Formula; System; Functional; Remark; Result
rebonded SB steps on clean Si(001)-(2×1); reaction SiH3Cl(g) → SiH2Cl* + H* (dissociative adsorption) at two neighbouring rebonded atoms at a step's foot (bare Si and bare Si), surface cell area 4.73 nm²; transition-state theory on rev-vdW-DF2//r2SCAN+rVV10; "r2SCAN+rVV10 missed its lab check on barriers; the steps were kept buckled, though a level form with spins is lower in some methods"; "log10[k(800 °C)/s⁻¹], starting from the adsorbed state 11.2; log10[k(1000 °C)/s⁻¹], starting from the adsorbed state 11.3"
single-silanol-terminated (101) surface of α-cristobalite SiO2 with a hydroxyl density of 4.9 nm⁻²; etch step (*O)3SiBr + HF(g) + H2O(g) → (*O)2SiBrF + *OH + H2O(g) (HF breaking the Si-O back bond, with H2O as the proton's relay), 1.63 nm² supercell; transition-state theory on RPBE//r2SCAN+rVV10; "r2SCAN+rVV10 missed its lab check on barriers; the products lie above the transition state"; "log base 10 of the per-second reaction rate constant of the adsorbed species at 25 °C -15.1; log base 10 of the per-second reaction rate constant of the adsorbed species at 250 °C -3.4; log base 10 of the per-second reaction rate constant of the adsorbed species at 600 °C 2.8"
otherwise clean Si(001)-2×1, with one Ge atom just under the site; reaction H* + H* → H2(g) (recombinative desorption) at the two atoms of one dimer (Si-H and Si-H), 2.36 nm² cell; transition-state theory on HSE06-D3(BJ)//r2SCAN+rVV10; r2SCAN+rVV10 missed its lab check on barriers; "log10 of the rate coefficient for crossing the barrier, in s⁻¹, at 400 °C -4.2; log10 of the rate coefficient for crossing the barrier, in s⁻¹, at 600 °C -0.1; log10 of the rate coefficient for crossing the barrier, in s⁻¹, at 800 °C 2.4; log10 of the rate coefficient for crossing the barrier, in s⁻¹, at 1000 °C 4.2"